Computed values

Formula & Symmetry & System & Method & Remark & Result & measured \\
\hline
BrI & Cmcm & - & LDA & - & ω$_{max}$(Γ) of the simulation cell 182.4 cm-1 & - \\
scheelite-type HfGeO$_{4}$ & - & under biaxial strain of -1.2% in the (001) plane & SevenNet-l3i5 (machine-learned potential) & - & E$_{strain}$ 4.163 meV/atom; mean biaxial stress (tension positive) -5.297 GPa & - \\
Li$_{6}$YLuAs$_{4}$ & C2/m & - & HSE06 & - & calculated band gap 0.66 eV & - \\
Cs$_{2}$TlTaSe$_{4}$ & I$\bar{4}$2m & - & PBEsol & - & elastic tensor component C$_{11}$ 34.75 GPa; elastic tensor component C$_{12}$ 4.78 GPa; elastic tensor component C$_{13}$ 3.91 GPa; elastic tensor component C$_{33}$ 52.38 GPa; elastic tensor component C$_{44}$ -0.21 GPa & - \\
SiO2 & I41/amd & - & PBEsol on HSE06 bands + SOC & - & directionally averaged electron mobility at 300 K 472.6 cm²/Vs; electron mobility (⊥ c, 300 K) 465.5 cm²/Vs; c-axis component of the electron mobility tensor at 300 K 486.9 cm²/Vs & SiO2 (amorphous): electron mobility 20 cm²/(V s) (300 K, lattice mobility); SiO2 (amorphous, vitreous): electron mobility 20 cm²/(V s) (approximate value); SiO2 (phase not stated): electron mobility 20 cm²/(V s) (300 K) \\
Hg4SSeTe2 & P3m1, trigonal & - & PBEsol & - & formation energy -0.14 eV per atom & - \\
wurtzite ZnO & P6$_{3}$mc & - & GW (G₀W₀@PBE) & - & calculated band gap 2.02 eV & band gap 3.35 eV (wurtzite, 300 K, direct) \\
V$_{3}$HfCN$_{3}$ & I4mm & - & MACE-MPA-0 (machine-learned potential) & - & min. optical phonon freq. at Γ (imag. as negative) 108.1 cm-1 & - \\
Ga$_{2}$Se$_{2}$S & Cm & under biaxial strain of -1.5% in the (100) plane & r2SCAN+D3(BJ)-ATM & - & volume per atom 21.9 Å³/atom & - \\
hexagonal CdSe & - & under biaxial strain of -1.5% in the (0001) plane & PET-OMat-S (machine-learned potential) & - & average κ$_{L}$ at 300 K 7.928 W/(m·K); lattice contribution to the thermal conductivity normal to the c axis at 300 K 7.134 W/(m·K); c-axis lattice thermal conductivity at 300 K 9.516 W/(m·K); direction-averaged lattice contribution to the thermal conductivity at 300 K with every element isotopically pure 8.129 W/(m·K) & unstrained CdSe (hexagonal, point group 6mm, P63mc): thermal conductivity 6.2 W/(m K) (single crystal, in the basal plane, 293 K), thermal conductivity 6.9 W/(m K) (single crystal, along c, 293 K); unstrained CdSe (wurtzite, P63mc): thermal conductivity 6.2 W/(m K) (single crystal) \\
WMoIrCu & Pmmm & - & r2SCAN & - & electronic density of states near the Fermi level (within about 0.2 eV) 0.837 states/eV per atom; average band velocity magnitude at E$_{F}$ 4.106 10⁵ m/s & - \\
Au5Sn & C2/m & - & N12 & - & electronic density of states near the Fermi level (within about 0.4 eV) 0.319 states/eV per atom & - \\
Ca$_{2}$AlTaO$_{6}$ & Fm$\bar{3}$m & - & revTPSS & - & hole effective mass m$_{h}$* harmonically averaged over directions 1.113 mₑ & - \\
Ba$_{3}$CoO$_{6}$ & C2/m & - & optB86b-vdW & - & magnetic moment 0.30 μB/atom & - \\
LaZrCo$_{2}$Pb$_{2}$ & P$\bar{3}$m1 & - & PBEsol & - & bulk modulus B$_{0}$ 95 GPa & - \\
Cs4Ba3SrBi4 & I-42m & - & PBEsol & - & bulk modulus B$_{0}$ 12 GPa & - \\
Cd6S5Se & P3m1 & - & HSE06 & - & calculated E$_{g}$^dir 1.739 eV; hole effective mass m$_{h}$* harmonically averaged over directions 0.463 mₑ & - \\
AlBN$_{2}$ & Pm & - & r2SCAN+rVV10 & without LO-TO splitting & highest phonon wavenumber at q = 0 (without LO–TO splitting) 1420 cm-1 & - \\
CoZn & Pm$\bar{3}$m & - & AM05 & - & calculated band gap 0.00 eV & - \\
TlSbF$_{4}$ & C2 & under biaxial strain of -2% in the (001) plane & PBEsol & doubtful: it relaxed to a cell whose proportions differ from the given one's by over 8% & min. optical phonon freq. at Γ (imag. as negative) 40.44 cm-1 & - \\
MgRhZn & Imma & - & r2SCAN & - & volume per atom 15.6 Å³/atom & - \\
Ga$_{7}$NSb$_{6}$ & R3m & - & LDA & doubtful: it includes the strain energy of another functional's geometry & formation energy 0.02 eV per atom & - \\
AuAgIn$_{4}$ & P4/mmm & - & r2SCAN & - & bulk modulus B$_{0}$ 61 GPa & - \\
HfW & P4/nmm & - & SG4 & - & electronic density of states near the Fermi level (within about 0.2 eV) 1.276 states/eV per atom; average band velocity magnitude at E$_{F}$ 3.336 10⁵ m/s & - \\
CdPbC$_{4}$N$_{4}$S$_{4}$ & C2 & - & PBEsol & without LO-TO splitting & highest phonon wavenumber at q = 0 (without LO–TO splitting) 2014 cm-1 & - \\
La$_{2}$S$_{2}$BrI & Pmm2 & - & HSE06+D3 & without LO-TO splitting & highest phonon wavenumber at q = 0 (without LO–TO splitting) 271 cm-1 & - \\
SrCaTi$_{2}$N$_{4}$ & P4mm & - & r2SCAN & - & hole effective mass m$_{h}$* harmonically averaged over directions 0.447 mₑ & - \\
Al$_{3}$As$_{2}$Sb & I$\bar{4}$m2 & under biaxial strain of -3% in the (001) plane & r2SCAN & - & cell length a 4.012 Å; unit-cell edge length c 18.00 Å; ρ$_{calc}$ 4.040 g/cc; average distance from each atom to its closest neighbor 2.482 Å; smallest first-neighbour distance of aluminum 2.458 Å; maximum first-shell bond length around aluminum 2.603 Å & - \\
Mo2PdTe3Se3 & R3 & - & r2SCAN+rVV10 & - & min. optical phonon freq. at Γ (imag. as negative) -85.94 cm-1 & - \\
InAl3AsSb3 & R3m & on the lattice of GaAl3AsSb3 & TASK & - & calculated E$_{g}$^dir 0.936 eV & - \\
SrZnIn$_{2}$Sn & I4mm & - & r2SCAN & - & phonon-limited in-plane resistivity ρ$_{ab}$ at 300 K 28.13 micro-ohm cm; c-axis ρ$_{e}$-ph at 300 K 65.28 micro-ohm cm; dimensionless electron–phonon coupling λ$_{el}$-ph 0.434; conduction-electron mean free path at 300 K 9.190 nm & - \\
Hf$_{3}$ScP$_{4}$ & P3m1 & - & PBEsol & - & formation energy -1.41 eV per atom & - \\